Simulation summary

r²SCAN+rVV10 gives CsCa2PdSbO6 (space group C2/c) a density of 5.33 g/cm³, an energy above competing phases of 99 meV/atom and a cohesive energy of 4.76 eV/atom.
DFT (r2SCAN) predicts that CaCdFeAlO₅ (space group P2₁2₁2₁) has a density of 4.91 g/cm³, an energy above competing phases of 35 meV/atom and a cohesive energy of 5.22 eV/atom.